Simulation summary

Fe7Mn (space group Cmmm) was studied in PET-OMat-S (machine-learned potential), where its lowest optical phonon at the zone centre (negative if imaginary) equals 53.49 cm⁻¹.